{"compound": "MFM capacitor at V = 0 (film: Pca21 Hf₀.₅Zr₀.₅O₂ (001), both electrodes: TiN (111) with Ti termination)", "system": "film: 8 cation layers of ordered alloy, electrodes: rock-salt TiN strained to film, model: abrupt and single-domain, P reference: cubic fluorite, top interface: 1/6 O added per outermost cation, P direction: away from top", "method": "PBEsol on r²SCAN+rVV10 geometries", "remark": "not checked against measurements; the film became distorted at an interface", "out-of-plane internal field E_int in the film (positive if parallel to the polarization) [MV/cm]": -2.3}
{"compound": "wurtzite AlN(0001) capacitor with short-circuited Pt(111) electrodes", "system": "8 cation planes thick, fcc Pt strained to fit the film, abrupt single-domain model, with 1 N removed and 1 O added for each outermost cation at its top interface, polarized away from the top interface", "method": "LDA on r²SCAN+rVV10 geometries", "remark": "not checked against measurements; an electrode reconstructed", "out-of-plane internal field E_int in the film (positive if parallel to the polarization) [MV/cm]": 3.4}
{"compound": "MFM capacitor at 0 V (ferroelectric: Pca21 Hf₀.₅Zr₀.₅O₂ (111), both electrodes: Ir (111))", "system": "6 cation planes thick, ordered alloy, fcc Ir strained to fit the film, abrupt single-domain model, polarization counted from cubic fluorite, with 1/2 H added for each outermost cation at its top interface, polarized toward the top interface", "method": "RPBE on r²SCAN+rVV10 geometries", "remark": "not checked against measurements", "out-of-plane internal field E_int in the film (positive if parallel to the polarization) [MV/cm]": -0.5}
{"compound": "shorted SrRuO₃(001)/PbTiO₃(001)/SrRuO₃(001) MFM stack (tetragonal P4mm ferroelectric, RuO₂ electrode termination)", "system": "17 cation planes thick, PbO-terminated, cubic perovskite SrRuO₃ electrodes strained to the film, abrupt single-domain model, with La replacing all outermost cations at the top interface, P pointing away from the top interface", "method": "PBEsol on r²SCAN+rVV10 geometries", "remark": "not checked against measurements; sensitive to spin; carriers spilled into the film in r2SCAN+rVV10, so barriers and fields reflect a pinned band edge, not the interface", "out-of-plane internal field E_int in the film (positive if parallel to the polarization) [MV/cm]": -2.0}
{"compound": "shorted capacitor of wurtzite Al0.67Sc0.33N (0001) on Pt(111) and under Zr-ended ZrN(111)", "system": "8 cation planes thick, ordered alloy with zigzag chains of the rarer cation, fcc Pt and rock-salt ZrN strained to fit the film, abrupt single-domain model, polarized away from the top interface", "method": "LDA on r²SCAN+rVV10 geometries", "remark": "not checked against measurements", "out-of-plane internal field E_int in the film (positive if parallel to the polarization) [MV/cm]": 6.4}
{"compound": "a shorted capacitor of wurtzite Al0.86B0.14N (0001) between Si-ended NiSi2(111) electrodes", "system": "8 cation planes thick, ordered alloy with zigzag chains of the rarer cation, fluorite-type NiSi2 strained to fit the film, abrupt single-domain model", "method": "r²SCAN+rVV10", "remark": "not checked against measurements; the electrode is strained by up to 5.8%; an electrode reconstructed", "out-of-plane internal field E_int in the film (positive if parallel to the polarization) [MV/cm]": 4.2}
{"compound": "a shorted capacitor of monoclinic (P21/c) Hf0.5Zr0.5O2 (001) between RuAl(110) electrodes", "system": "8 cation planes thick, ordered alloy, clamped to the polar phase's lattice, twofold axis a along the polar phase's long axis, CsCl-type RuAl strained to fit the film, abrupt single-domain model", "method": "r²SCAN+rVV10", "remark": "not checked against measurements", "strength of the electric field in the film perpendicular to its plane [MV/cm]": 0.0}
{"compound": "a shorted capacitor of polar (Pca21) Hf0.5Zr0.5O2 (111) between Pt(111) electrodes", "system": "6 cation planes thick, ordered alloy, fcc Pt strained to fit the film, abrupt single-domain model, polarization counted from cubic fluorite, with 1/2 H added for each outermost cation at its top interface, polarized toward the top interface", "method": "LDA on r²SCAN+rVV10 geometries", "remark": "not checked against measurements; an electrode reconstructed", "out-of-plane internal field E_int in the film (positive if parallel to the polarization) [MV/cm]": -1.4}
{"compound": "wurtzite Al₀.₈₆B₀.₁₄N(0001) thin film sandwiched between MoSi₂(110) electrodes under short-circuit conditions", "system": "8 cation planes thick, ordered alloy with zigzag chains of the rarer cation, tetragonal MoSi2 strained to fit the film, abrupt single-domain model", "method": "r²SCAN+rVV10", "remark": "not checked against measurements; an electrode reconstructed", "out-of-plane internal field E_int in the film (positive if parallel to the polarization) [MV/cm]": -2.2}
{"compound": "a shorted capacitor of monoclinic (P21/c) ZrO2 (001) between Ta-ended TaN(111) electrodes", "system": "8 cation planes thick, clamped to the polar phase's lattice, twofold axis a along the polar phase's long axis, rock-salt TaN strained to fit the film, abrupt single-domain model", "method": "PBEsol on r²SCAN+rVV10 geometries", "remark": "not checked against measurements; a band edge may be pinned at the Fermi level", "strength of the electric field in the film perpendicular to its plane [MV/cm]": 0.0}
{"compound": "FE Hf₀.₅Zr₀.₅O₂(001) (Pca2_1) between Si-terminated CoSi₂(001) plates with no voltage across them", "system": "8 cation planes thick, ordered alloy, fluorite-type CoSi2 strained to fit the film, abrupt single-domain model, polarization counted from cubic fluorite, with 1/2 O added for each outermost cation at its top interface, polarized away from the top interface", "method": "TASK on r²SCAN+rVV10 geometries", "remark": "not checked against measurements; the electrode is strained by up to 5.1%", "out-of-plane internal field E_int in the film (positive if parallel to the polarization) [MV/cm]": -5.4}
{"compound": "a shorted capacitor of polar (Pca21) Hf0.5Zr0.5O2 (001) between Ti-ended TiB2(0001) electrodes", "system": "8 cation planes thick, ordered alloy, AlB2-type TiB2 strained to fit the film, abrupt single-domain model, polarization counted from cubic fluorite", "method": "LDA on r²SCAN+rVV10 geometries", "remark": "not checked against measurements; a band edge is near the Fermi level in r2SCAN+rVV10, so carriers may spill into the film", "out-of-plane internal field E_int in the film (positive if parallel to the polarization) [MV/cm]": -3.0}